First-principles data

crystal	symmetry	case	theory	remark	result
Mg2OSe	Pmmn, orthorhombic	missing O atom	r2SCAN with HSE06 band edges	further charges may be stable	zero phonon line (hole capture at charge 0) 1.85 eV; relaxation energy (hole capture at charge 0) 0.85 eV; mean phonon energy (hole capture at charge 0) 44 meV; lower bound on the Huang Rhys factor (hole capture at charge 0) 19.3; classical barrier to nonradiative capture (hole capture at charge 0) 0.30 eV; emission peak if radiative (hole capture at charge 0) 1.00 eV
InTa(PO4)2(SO4)	Cc, monoclinic	Cl atom occupying an O lattice site, 4a (0.44, 0.45, 0.36)	r2SCAN with HSE06 band edges	-	zero phonon line (hole capture at charge 0) 3.74 eV; relaxation energy (hole capture at charge 0) 1.04 eV; mean phonon energy (hole capture at charge 0) 107 meV; classical barrier to nonradiative capture (hole capture at charge 0) 1.75 eV; emission peak if radiative (hole capture at charge 0) 2.70 eV; emission width at 300 K (hole capture at charge 0) 0.80 eV